Computed values

According to rVV10, trigonal WMo3SeTe7 [P3m1] (under biaxial strain of +1.5% in the (0001) plane) has an energy relative to the unstrained cell of 5.071 meV/atom and a mean in-plane stress, positive in tension of 2.048 GPa.
According to DFT-LDA, tetragonal Pb2SnTiO6 [P4mm] (remark: doubtful: it includes the strain energy of another functional's geometry) has an energy relative to the P21/c structure of -4.84 meV/atom.
According to r²SCAN, In2GaP3 [Imm2] (-1.6% uniaxial strain along [001]) has a longest distance from Ga to its first shell of neighbours of 2.407 Å.
According to mBJ, Pb2BiNbO6 [Amm2] (-3% biaxial strain in the (010) plane) has a calculated band gap of 2.7 eV.
At the HSE level, ScAl3O6 [R3] shows a calculated smallest direct gap of 7.199 eV.
At the GGA-PBE level, monoclinic YGaAlN3 [Cm] (Cm configuration, 29% heteroatomic pairs) shows a volume of 13 Å³/atom.
At the GGA-PBEsol level, cubic OsNi2Si [Fm-3m] (remark: doubtful: the cell is unstable against strain in DFT) shows an elastic constant C11 of 163.5 GPa, an elastic constant C12 of 319.9 GPa and an elastic constant C44 of 22.62 GPa.
According to GFN1-xTB (tight binding), rhombohedral B7N4P3 [R3m] (under biaxial strain of -1.5% in the (0001) plane) has an energy relative to the unstrained cell of 6.691 meV/atom and a mean in-plane stress, positive in tension of -8.718 GPa.
According to PBE+D3(BJ), trigonal Ta2Mo2Se7Te [P3m1] has a volume of 21 Å³/atom.
According to HSE03, rhombohedral In6AlP3Sb4 [R3m] has a calculated band gap of 0.0 eV.
According to GGA-PBE, tetragonal Ti3NbCo8 [P-4m2] ([110] axis strained uniaxially by +2%) has a density of states within about 0.4 eV of the Fermi level of 1.432 states/eV per atom.
According to GGA-PBE, monoclinic Be2Tm2Cr5B2 [C2/m] has a lattice constant a of 11.24 Å, a lattice constant b of 4.827 Å, a lattice constant c of 6.692 Å and a β of the conventional cell of 126.5 °.
According to GGA-PBEsol, monoclinic VNbO4 [P21/c] (ferromagnetic (001) planes stacked antiferromagnetically) has a density of states within about 0.4 eV of the Fermi level of 0.575 states/eV per atom and a largest spin moment on one atom of 1.219 μB.
According to GGA-PBEsol, tetragonal SrLaGaO4 [I4mm] (under biaxial strain of +1% in the (110) plane) has a mean electron mass of 0.65 m_e.
At the GGA-PBE level, rhombohedral Sc4IrCuAl2 [R-3m] (under biaxial strain of +0.5% in the (0001) plane) shows a density of states within about 0.2 eV of the Fermi level of 0.603 states/eV per atom, an energy relative to the unstrained cell of 0.563 meV/atom and a mean in-plane stress, positive in tension of 1.058 GPa.
According to PET-OMat-S (machine-learned potential), monoclinic NiCu7 [C2/m] (under biaxial strain of -1.2% in the (001) plane) has an energy relative to the unstrained cell of 3.213 meV/atom and a mean in-plane stress, positive in tension of -3.765 GPa.
At the SevenNet-l3i5 (machine-learned potential) level, trigonal PbZnSb4O12 [P-31m] shows an energy of formation of -1.4 eV/atom.
According to Buckingham (force field), rutile TiO2 [P42/mnm] (under biaxial strain of +2.25% in the (001) plane) (remark: without LO-TO splitting) has a top optical phonon of 807 cm-1. In experiments on unstrained TiO2 (rutile, P42/mnm), the highest zone-centre phonon is 826 cm⁻¹ (B2g, highest Raman-active mode).
At the GGA-PBEsol level, cubic La3YAl4O12 [Im-3m] shows a calculated smallest direct gap of 3.323 eV.
At the GGA-PBEsol level, tetragonal Pb2NbSnO6 [P4/mmm] shows a density of 8.850 g/cm³, a mean distance to the nearest neighbour of 2.182 Å, a lattice constant a of 4.077 Å, a lattice constant c of 8.152 Å and a mean distance from the Nb site to its 6 nearest neighbours of 2.016 Å.
At the PBE+D3(BJ) level, Mo4S5Te3 [Pm] shows a volume of 20 Å³/atom.
According to GGA-PBE, trigonal CdZnS2 [P3m1] (under biaxial strain of -2.4% in the (10-10) plane) has a hole mass (harmonic mean over directions) of 0.488 m_e, an energy relative to the unstrained cell of 8.871 meV/atom and a mean in-plane stress, positive in tension of -2.439 GPa.
At the PET-OMat-S (machine-learned potential) level, tetragonal MgNb2Se6 [P42/mnm] shows an energy of formation of -0.6 eV/atom.
According to rigid-ion Morse (force field), GeZr4O10 [I4/mmm] (at 8 GPa) has a volume of 10 Å³/atom.